Calculated properties

We ran rev-vdW-DF2 on the band of the antisymmetric Si-N stretch of NH bonded to two Si (one mode per cell) at the reacting site after the step N-H* + SiMe2(NMe2)2 → N-SiMe(NMe2)2* + CH4 on β-Si3N4(0001) with 6.0 NH2 and 6.0 NH per nm² (1.5 nm² cell) (remark: not checked against measurements; the product may have lower forms) and found that its infrared intensity (per cell, field normal to the surface) is 130 km/mol.
When gaseous ZnEt(iBu) (name: ethyl(isobutyl)zinc) is calculated with B2GP-PLYP-D3(BJ)//ωB97X-D3(BJ) (remark: not checked against measurements), the adiabatic ionization energy is 7.97 eV.
We ran optB88-vdW//rev-vdW-DF2 on the dissociation step *SiCl2CH3 → *CH3 + *SiCl2 on the (0001) facet of Ru (remark: not checked against measurements) and found that its reaction energy (each species adsorbed separately) is 0.07 eV.
When the reaction Ru(tmm)(CO)3 → Ru(tmm)(CO)2* + CO (Ru(tmm)(CO)3 = tricarbonyl(trimethylenemethane)ruthenium) at a full inhibitor layer of ethanol (bound by EtOH + OH* → C2H5O* + H2O; 5.6 per nm²), less one molecule per cell, on OH-covered Cu2O(100) (5.6 bridging OH per nm²), a model for native Cu oxide (1.43 nm² supercell) is calculated with optB88-vdW//r²SCAN+rVV10 (remark: not checked against measurements), the transition-state energy (relative to the separated reactants) is 1.80 eV, the activation barrier (from the adsorbed state) is 2.59 eV, the shift of the transition-state energy by the inhibitor (inhibited less uninhibited surface, each at its best site) is 1.14 eV, the reaction energy (from the separated reactants to the adsorbed products) is 0.61 eV and the reaction energy (from the separated reactants to the separated products) is 1.75 eV.
We ran PBE0-D3(BJ)/SMD//B3LYP-D4 with no outer waters on the aqueous conversion of [Cu(H3SiO4)(OH)(H2O)3] (square pyramidal, doublet, ligand bound by 1 O, protonated at O ×3) to [Cu(H2SiO4)(H2O)2] (square planar, doublet, ligand bound by 2 O, protonated at O ×2) (balanced by liquid water; ligand, in any protonation state: silicate) (remark: not checked against measurements) and found that its standard Gibbs energy change at 25 °C is 7.8 kJ/mol.
When AlCl3(ads) on a-InGaZnO4, OH site density 6.9 /nm² (adsorbed as the whole molecule, 0.86 per square nanometre) is calculated with rev-vdW-DF2//r²SCAN+rVV10 (remark: not checked against measurements; one small patch, and a learned potential made the glass; counts from the monomer, though the vapour can be largely dimers; the surface is metastable, as it has a lower form; a bond of the surface opens), the adsorption energy (negative if bound) is -2.52 eV.
When the dissociation step *CH3CH → *CH3 + *CH on the (321) facet of Mo is calculated with r²SCAN+rVV10//rev-vdW-DF2 (remark: not checked against measurements), the reaction energy (each species adsorbed separately) is -0.92 eV.
We ran r²SCAN on HSE06 geometries on the V_O-V_O associate in sinoite (disilicon dinitride oxide) (charge +1, spin 1/2, about Cs symmetry, nucleus: N with 3 Si at 1.70 to 1.75 Å, 1.7 Å from the atom with the most spin, mean of 2 alike) (remark: this charge is never the stable one; in a test radical the isotropic part was over 25% off the all-electron value) and found that its isotropic ¹⁴N hyperfine coupling a is 18.8 MHz and its axial ¹⁴N hyperfine coupling b (A∥ = a + 2b) is 2.98 MHz.
When one H2 molecule in a-Al3O3N (deepest energy well in a single cell, centered 2.54 Å from the closest atom of the undisturbed matrix, with a closest contact of 2.24 Å between H and O) is calculated with r²SCAN on r²SCAN+rVV10 geometries (remark: not checked against measurements; a learned potential made the glass; for the intact gas, which may also react with the glass), the solution energy (from the free gas, negative if bound) is 0.16 eV.
We ran optB88-vdW//rev-vdW-DF2 on surface decomposition of AlH3I* to AlH3* + I* on the Al termination of Al3Ti(110) (remark: the same calculation in rev-vdW-DF2 missed its lab check) and found that its activation barrier from the adsorbed reactant is 0.26 eV.
When H2Se(ads) on a-SiO2, OH site density 4.1 /nm² (adsorbed as the whole molecule, 0.69 per square nanometre) is calculated with r²SCAN+rVV10 (remark: one small patch, and a learned potential made the glass; the surface is metastable, as it has a lower form), the net Bader charge on the adsorbate is 0.07 e and the vacuum level shift on adsorption is 0.07 eV.
When the reaction Si2H6(g) → SiH3* + SiH3* (dissociative adsorption) at the two atoms of one dimer (bare Si and bare Si) on chlorine-passivated (2×1) reconstruction of the silicon (001) surface, outside the reaction site (2.36 nm² surface cell) is calculated with RPBE//r²SCAN+rVV10 (remark: not checked against measurements), the adsorption energy before reaction (negative if bound) is 0.03 eV and the reaction energy (from the separated reactants to the product) is -1.54 eV.
We ran r2SCAN on a Zn atom (bonded to 4 O; 3.56 Å from the defect) at an O vacancy holding one H (charge +1; as H on metal; the missing O was bonded to 1 In, 1 Ga and 2 Zn; nearest metals Zn at 2.0 Å, Zn at 2.0 Å, In at 2.2 Å, Ga at 2.5 Å and Zn at 3.4 Å) in a-InGaZnO (In:Ga:Zn = 1:1:2) (remark: such values missed their lab check; a learned potential made the glass) and found that its quadrupole coupling C_Q of ⁶⁷Zn is 13.2 MHz and its field-gradient asymmetry η is 0.76.
When the aqueous cleavage of the Si-Si bond of Si(OH)-Si under the dimer of a nine-atom cage cut from Si(100) and capped with H (a cluster model of silicon) by water (in neat water with 3 additional explicit waters, direct route without adduct formation) is calculated with PBE0-D3(BJ)/SMD//B3LYP-D4 (remark: this method missed its lab check; the change with temperature is unreliable), the log10 of the Eyring rate per bond in s⁻¹ (80 °C, in pure water) is -1.9 and the log10 of the Eyring rate per bond in s⁻¹ (160 °C, in pure water) is -0.8.
We ran r²SCAN-D4/SMD//B3LYP-D4 with 12 explicit outer waters on the aqueous equilibrium [Co(H2O)6]³⁺ + C6H5O7³⁻ ⇌ [Co(C6H5O7)(H2O)3] + 3 H2O (ligand, in any protonation state: citrate) (remark: the same calculation in ωB97M-V/SMD missed its lab check; the method's mean absolute error on like measurements is 1.9 log units) and found that its log10 of the binding constant at 25 °C is 26.1.
We ran rev-vdW-DF2 on the band of the Ge-H stretch of GeH bonded to three Ge (2 modes per cell) at the reacting site before the step H2S(g) → SH* + H* (at two bonded surface atoms (bare Ge and bare Ge)) on H/Ge(110) (H-capped everywhere but the reacting site) (cell area 1.4 nm²) (remark: not checked against measurements) and found that its infrared intensity (per cell, field normal to the surface) is 31 km/mol.
When Ti-doped tetragonal Hf0.5Zr0.5O2 (P42/nmc) with 3.12% of the cation sites substituted (0 GPa, Zr16Hf15TiO64 quasirandom supercell, single configuration) is calculated with HSE06 (remark: not checked against measurements), the shortest edge of the pseudocubic cell is 5.062 Å, the middle edge of the pseudocubic cell is 5.062 Å and the longest edge of the pseudocubic cell is 5.196 Å.
When an O atom (bonded to 2 In and 2 Zn; 3.59 Å from the defect) at interstitial H (charge +1; as a hydroxyl; nearest metals Zn at 2.2 Å, Ga at 2.5 Å, In at 2.7 Å, In at 2.7 Å and In at 2.7 Å) in amorphous In-Ga-Zn oxide (In:Ga:Zn = 5:1:3) is calculated with HSE06 on r²SCAN geometries (remark: such values missed their lab check; a learned potential made the glass; the structure isn't a minimum in HSE06), the quadrupole coupling C_Q of ¹⁷O is -1.99 MHz.
When an In atom (neighbours O at 2.08, 2.11, 2.21, 2.23 and 2.43 Å; H at 1.87 Å; nearest metal In at 3.11 Å; 1.87 Å from the defect) at interstitial H (charge -1; as H on metal; nearest metals In at 1.9 Å, In at 2.2 Å, In at 2.6 Å, In at 3.2 Å and In at 3.3 Å) in a-InGaZnO (In:Ga:Zn = 10:1:1) is calculated with HSE06 on r²SCAN geometries (remark: such values missed their lab check, which had only other elements; a learned potential made the glass; usually not the lowest form at this charge), the quadrupole coupling C_Q of ¹¹⁵In is 381 MHz and the field-gradient asymmetry η is 0.56.
We ran B3LYP-D4/C-PCM with 12 explicit outer waters on C2H2O4(aq) (singlet, protonated at carboxyl O ×2; ligand, in any protonation state: oxalate) and found that its mean number of hydrogen bonds donated to the outer waters is 2 and its mean number of hydrogen bonds accepted from the outer waters is 3.
We ran HSE06-D3(BJ)//r²SCAN+rVV10 on the reaction SiH3CH3(g) → SiH2CH3* + H* (dissociative adsorption) at the two atoms of one dimer (bare Si and bare Si) on clean 2×1-reconstructed Si(001) surface with one P impurity just beneath the reaction site (2.36 nm² surface cell) (remark: not checked against measurements; its electronic state is in doubt) and found that its adsorption energy before reaction (negative if bound) is -0.68 eV and its reaction energy (from the separated reactants to the product) is -2.52 eV.
When (Mg, Zr)-codoped wurtzite AlN (12.5% and 12.5% of cation sites, respectively) with the dopants ordered into continuous columns parallel to c (no applied stress or strain, modeled with an Al36Mg6Zr6N48 cell) is calculated with LDA, the longitudinal sound speed along c at open circuit is 9.28 km/s.
When polar Pca2₁ Hf0.5Zr0.5O2 containing Sc on 12.5% of cation sites together with compensating O-site vacancies on 3.12% of O sites ((111) film, -2% biaxial strain, one Hf14Zr14Sc4O62 SQS) is calculated with r²SCAN+rVV10 (remark: the polar phase is strongly distorted), the effective coordination number of Sc is 6.3, the mean bond length of Sc is 2.132 Å, the effective coordination number of Hf is 6.6, the mean bond length of Hf is 2.114 Å, the effective coordination number of Zr is 6.6 and the mean bond length of Zr is 2.137 Å.
We ran ωB97X-D3(BJ) on the gas-phase reaction Si(OCH3)3(CH2CH2CH3) + SiH(OSiH3)3 → Si(OCH3)2(CH2CH2CH3)(Si(OSiH3)3) + CH3OH (second reactant: a molecular model of a hydride; surface modeled: silica) and found that its Si-Si distance (new bond in the first product) is 2.33 Å, its Si-Si Mayer bond order (new bond in the first product) is 0.89, its Hirshfeld charge on the Si at the reaction site in the first product is 0.38 e, its H-O distance (new bond in the second product) is 0.96 Å and its H-O Mayer bond order (new bond in the second product) is 0.98.